Calculated properties

Rb2MnPdBr6 in #225 was studied in r2SCAN+U+rVV10, where its NV (300 K) equals 2.9e+20 cm^-3, its VB1–VB2 splitting in the spin channel of the VBM equals 0.00 eV and its E_VBM − E_VBM(opposite spin) equals 0.35 eV.
BaYAlTe4 in #11 was studied in r2SCAN+rVV10, where its me* equals 0.51 m_0.